First-principles data

When AlGa₃P₂Sb₂ (space group P3m1, No. 156) is calculated with LDA, the D(E) averaged from about 0.2 eV below to about 0.2 eV above EF is 0.064 states/eV per atom.
We ran PBEsol on Al₅PtCd (space group P4/mmm, No. 123) and found that its D(E) averaged from about 0.2 eV below to about 0.2 eV above EF is 0.402 states/eV per atom, its elastic tensor component C11 is 126.2 GPa, its elastic tensor component C12 is 70.30 GPa, its elastic tensor component C13 is 81.30 GPa, its elastic tensor component C33 is 117.2 GPa and its elastic tensor component C44 is -7.98 GPa.
We ran r2SCAN+rVV10 on B2 FeCo (+1.2% (110) biaxial strain) and found that its D(E) averaged from about 0.2 eV below to about 0.2 eV above EF is 0.328 states/eV per atom, its Fermi velocity averaged over the Fermi surface is 6.800 10⁵ m/s, its DOS spin polarization near EF is -21.20 %, its maximum local spin moment is 3.107 μB, its E_strained − E_unstrained is 4.149 meV per atom and its mean in-plane stress (negative in compression) is 4.883 GPa. In the lab, unstrained FeCo (CuZn type, Pm-3m) shows an ordered moment of 3 μB (for Fe, ordered state).
When AlZnRh₂ (space group P4/mmm, No. 123) is calculated with BEEF-vdW, the D(E) averaged from about 0.2 eV below to about 0.2 eV above EF is 0.292 states/eV per atom and the Fermi velocity averaged over the Fermi surface is 6.909 10⁵ m/s.
When NiFe₅ (space group P4/mmm, No. 123) (+1.5% axial strain in the [001] direction) is calculated with HSE06 (remark: not the ground state), the D(E) averaged from about 0.2 eV below to about 0.2 eV above EF is 0.392 states/eV per atom, the DOS spin polarization near EF is -39.74 %, the maximum local spin moment is 3.234 μB, the E_strained − E_unstrained is 1.408 meV per atom and the uniaxial stress (tension positive) is 2.282 GPa.
We ran r2SCAN+rVV10 on Zn2Al (space group I4/mmm) and found that its D(E) averaged from about 0.2 eV below to about 0.2 eV above EF is 0.236 states/eV per atom and its Fermi velocity averaged over the Fermi surface is 14.63 10⁵ m/s.
We ran HSEsol+SOC on NbO (space group Pm3̄m, No. 221) and found that its D(E) averaged from about 0.2 eV below to about 0.2 eV above EF is 0.242 states/eV per atom.
When Ru₂BaBP (space group I4mm, No. 107) is calculated with LDA, the D(E) averaged from about 0.2 eV below to about 0.2 eV above EF is 0.245 states/eV per atom.
When MgTiRuIr (space group F-43m) (-2% biaxial strain in the (111) plane) is calculated with HSE06, the D(E) averaged from about 0.2 eV below to about 0.2 eV above EF is 0.475 states/eV per atom, the Fermi velocity averaged over the Fermi surface is 6.162 10⁵ m/s, the E_strained − E_unstrained is 12.85 meV per atom and the mean in-plane stress (negative in compression) is -7.299 GPa.
We ran r2SCAN on Al₄Ru₅W (space group P4/mmm, No. 123) and found that its D(E) averaged from about 0.2 eV below to about 0.2 eV above EF is 0.705 states/eV per atom.
We ran HSE12s on Cu3Si (space group P63/mmc) and found that its D(E) averaged from about 0.2 eV below to about 0.2 eV above EF is 0.227 states/eV per atom.
We ran LDA on AlNbZrC (space group P6₃mc, No. 186) and found that its D(E) averaged from about 0.2 eV below to about 0.2 eV above EF is 0.321 states/eV per atom.
When AlCuAg (space group P3̄m1, No. 164) is calculated with WC, the D(E) averaged from about 0.2 eV below to about 0.2 eV above EF is 0.227 states/eV per atom.
We ran HSE06 on ZrScSi₂As₂ (space group P4mm, No. 99) and found that its D(E) averaged from about 0.2 eV below to about 0.2 eV above EF is 0.384 states/eV per atom, its Hill shear modulus is 53.70 GPa, its Hill Young's modulus EH is 138.2 GPa, its elastic tensor component C11 is 193.1 GPa, its elastic tensor component C12 is 59.84 GPa and its elastic tensor component C13 is 72.47 GPa.
We ran LDA (VWN) on rock-salt TaC (space group Fm-3m) and found that its D(E) averaged from about 0.2 eV below to about 0.2 eV above EF is 0.317 states/eV per atom and its Fermi velocity averaged over the Fermi surface is 9.400 10⁵ m/s.
We ran LDA on Cu₂Sb (space group P6₃/mmc, No. 194) and found that its D(E) averaged from about 0.2 eV below to about 0.2 eV above EF is 0.329 states/eV per atom.
We ran WC on Sn₂Al₃CuCa₃ (space group P6̄2m, No. 189) and found that its D(E) averaged from about 0.2 eV below to about 0.2 eV above EF is 0.297 states/eV per atom.
When CrAu₂O₂ (space group P3̄m1, No. 164) (+0.5% (0001) biaxial strain) is calculated with MS-PBEl (remark: doubtful), the D(E) averaged from about 0.2 eV below to about 0.2 eV above EF is 0.362 states/eV per atom.
We ran LAK on Al₂InZr (space group P4/mmm, No. 123) and found that its D(E) averaged from about 0.2 eV below to about 0.2 eV above EF is 0.495 states/eV per atom.
When Cu₄BaP₂ (space group R3̄m, No. 166) is calculated with PBEsol, the D(E) averaged from about 0.2 eV below to about 0.2 eV above EF is 0.282 states/eV per atom, the Hill shear modulus is 28.54 GPa, the Hill Young's modulus EH is 78.13 GPa, the elastic tensor component C11 is 172.3 GPa, the elastic tensor component C12 is 82.63 GPa and the elastic tensor component C13 is 57.74 GPa.
When Ni₃Ti₄ (space group P6/mmm, No. 191) is calculated with HSEsol+SOC, the D(E) averaged from about 0.2 eV below to about 0.2 eV above EF is 0.640 states/eV per atom.
We ran rSCAN on Al5N2As2Sb (space group R3m) and found that its D(E) averaged from about 0.2 eV below to about 0.2 eV above EF is 0.130 states/eV per atom.
We ran LDA on ScMg₄Sr (space group F4̄3m, No. 216) and found that its D(E) averaged from about 0.2 eV below to about 0.2 eV above EF is 0.921 states/eV per atom.
We ran AM05 on NbPt (space group Pmma) (+5.4% shear strain between [010] and [001]) and found that its D(E) averaged from about 0.2 eV below to about 0.2 eV above EF is 0.871 states/eV per atom and its Fermi velocity averaged over the Fermi surface is 3.942 10⁵ m/s.
We ran r2SCAN on TaVC₂ (space group R3̄m, No. 166) and found that its D(E) averaged from about 0.2 eV below to about 0.2 eV above EF is 0.397 states/eV per atom, its Fermi velocity averaged over the Fermi surface is 5.001 10⁵ m/s, its direction-averaged Drude plasma frequency is 5.399 eV, its intraband plasma frequency ωp (E ∥ ab) is 5.650 eV, its c-axis Drude plasma frequency is 4.858 eV and its bulk resistivity × MFP, directional mean is 9.464 10⁻¹⁶ Ω m².
We ran LDA on InCuPdHf (space group F4̄3m, No. 216) and found that its D(E) averaged from about 0.2 eV below to about 0.2 eV above EF is 0.382 states/eV per atom and its Fermi velocity averaged over the Fermi surface is 5.163 10⁵ m/s.
When HfIr2Zn (space group P4/mmm) is calculated with r2SCAN+SOC, the D(E) averaged from about 0.2 eV below to about 0.2 eV above EF is 0.183 states/eV per atom and the Fermi velocity averaged over the Fermi surface is 5.618 10⁵ m/s.
When NiCu₃ (space group R3̄m, No. 166) is calculated with optB86b-vdW, the D(E) averaged from about 0.2 eV below to about 0.2 eV above EF is 0.499 states/eV per atom and the Fermi velocity averaged over the Fermi surface is 5.582 10⁵ m/s.
We ran optB88-vdW on Hf₅CN₄ (space group I4/m, No. 87) (pressurized to 6 GPa) and found that its D(E) averaged from about 0.2 eV below to about 0.2 eV above EF is 0.264 states/eV per atom.
We ran LDA+SOC on MoGeO₂ (space group C2/m, No. 12) (-3% (010) biaxial strain) and found that its D(E) averaged from about 0.2 eV below to about 0.2 eV above EF is 0.345 states/eV per atom and its Fermi velocity averaged over the Fermi surface is 6.066 10⁵ m/s.
We ran PBEsol on AlCoIrTi (space group F4̄3m, No. 216) (in the HfIrCoAl lattice) and found that its D(E) averaged from about 0.2 eV below to about 0.2 eV above EF is 0.368 states/eV per atom, its Fermi velocity averaged over the Fermi surface is 3.474 10⁵ m/s, its DOS spin polarization near EF is 91.28 % and its maximum local spin moment is 1.025 μB.
We ran r2SCAN+SOC on CuPd₂Zn (space group Fm3̄m, No. 225) (+1.6% (110) biaxial strain) and found that its D(E) averaged from about 0.2 eV below to about 0.2 eV above EF is 0.171 states/eV per atom, its Fermi velocity averaged over the Fermi surface is 9.807 10⁵ m/s, its E_strained − E_unstrained is 5.924 meV per atom and its mean in-plane stress (negative in compression) is 4.193 GPa.